We ran r2SCAN+U on gillespite I (BaFeSi4O10) and found that its n(O 2p) per atom summed over filled states is 5.2 and its barycentre of the filled part of the O 2p band referenced to the valence band edge E_v is -4.35 eV.
We ran r2SCAN+rVV10 on SbP2 (C2/m) and found that its avg. Bader vol. (Sb) is 26.4 Å^3 and its avg. Bader vol. (P) is 22.7 Å^3.
We ran r2SCAN+U on Mn2TiV3(PO4)6 (P1) and found that its main component V_zz of the EFG tensor at Ti is 0.70 ×10²¹ V/m², its titanium electric field gradient (EFG) asymmetry parameter is 0.67, its Ti NQCC (absolute value) is 4.16 MHz and its highest-frequency Ti NQR line is 0.849 MHz.
When Y7SbAs5 (Cmcm) is calculated with r2SCAN+rVV10, the main component V_zz of the EFG tensor at Sb is -10.3 ×10²¹ V/m², the antimony electric field gradient (EFG) asymmetry parameter is 0.96, the Sb NQCC (absolute value) is 135 MHz and the highest-frequency Sb NQR line is 36.0 MHz.
When the 119Sn nuclear gamma resonance (NGR) spectrum of rubidium barium tin antimonide (Rb2BaSnSb2) (Pmc21) is calculated with r2SCAN+rVV10, the tin isomer shift referenced to SnO2 or CaSnO3 is 2.47 mm/s, the Sn quadrupole splitting is 1.21 mm/s, the main component V_zz of the EFG tensor at Sn is -14.4 ×10²¹ V/m² and the tin electric field gradient (EFG) asymmetry parameter is 0.26.
We ran r²SCAN on CaHf4(PO4)6 (R-3) and found that its energy separation between the two highest valence bands is 0.01 eV.
We ran r²SCAN on calcium palladium nitride (CaPdN) (P42/mmc) and found that its interband part of Im ε(ω) at a photon energy of 0.5 eV is 21, its interband part of Im ε(ω) at a photon energy of 0.75 eV is 10, its interband part of Im ε(ω) at a photon energy of 1 eV is 5.0, its interband part of Im ε(ω) at a photon energy of 1.25 eV is 3.9, its interband part of Im ε(ω) at a photon energy of 1.5 eV is 3.7 and its interband part of Im ε(ω) at a photon energy of 2 eV is 4.4.
We ran HSE on VI2·2H2O (P-1) and found that its calculated smallest direct band-gap energy E_g,dir is 3.84 eV and its calculated E_g (with SOC) is 3.68 eV.